Calculated properties

## IrMg$_{2}$Zn$_{2}$ [#15], In incorporated on the Zn sublattice, 1 in 12
DFT (r2SCAN) results
lattice parameter a: 9.728 angstrom
b-axis length: 4.889 angstrom
cell parameter along the c axis: 7.088 angstrom
mean dopant-site bond length (CN = 12): 2.874 angstrom
ΔV$_{atom}$/V$_{atom}$: 1.737 %

## CGe$_{10}$Si$_{5}$ [#1], neutral missing Ge atom (site 4 of 10), 32-atom cell, from the pure elements
PET-OMat-S (machine-learned potential) results
defect formation energy: 2.04 eV

## InGaAs2 [P-4m2], (100) surface, 10.4 Å film
hybrid DFT (HSE06) results
average nearest-neighbor distance: 2.517 angstrom
film thickness measured between the outermost atomic centers: 8.909 angstrom
min. internuclear distance: 2.435 angstrom

## A15 IrTi$_{3}$, Zn incorporated on the Ti sublattice, 8.33% Zn
r²SCAN-L results
DOS within ~0.4 eV of E$_{F}$: 1.177 states/eV per atom

## C$_{5}$Ta$_{4}$Zr [#139], (110) surface plane, 9.0 Å film
optPBE-vdW results
DOS within ~0.2 eV of E$_{F}$: 0.273 states/eV per atom

## K$_{2}$PRb [#225], (110) surface plane, 8.4 Å film
HISS results
calculated smallest direct gap: 0.718 eV

## Sn5Si3Ge2 [Cm]
HSEsol results
remark: doubtful: it includes the strain energy of another functional's geometry
alloy formation enthalpy from the Cm parent compounds SnGe and SnSi: 7.268 meV atom⁻¹

## Ga$_{2}$LiRh$_{4}$Zn [#123]
DFT (r2SCAN) results
DOS within ~0.4 eV of E$_{F}$: 0.451 states/eV per atom

## La$_{4}$Se$_{5}$Y [#139], P incorporated on the Se sublattice (next to 6 La), 1 in 25
DFT (r2SCAN) results
ΔE$_{sub}$: 0.39 eV

## InMgY [#189], Zn incorporated on the Mg sublattice, 16.7% Zn
DFT (r2SCAN) results
lattice parameter a: 7.443 angstrom
cell parameter along the c axis: 4.655 angstrom
mean dopant-site bond length (CN = 12): 3.237 angstrom
ΔV$_{atom}$/V$_{atom}$: -1.956 %

## Cu$_{2}$HgSeSiTe$_{3}$ [#8], (010) surface plane, 4.3 Å film
DFT (r2SCAN) results
remark: doubtful: the cells may differ in a second way, such as a distortion that only some of them made, so their differences needn't come from the stated change
electron affinity (EA): 4.43 eV

## BiIn$_{2}$Te [#63], (001) surface plane, 15.3 Å film
DFT (PBEsol) results
DOS within ~0.2 eV of E$_{F}$: 0.288 states/eV per atom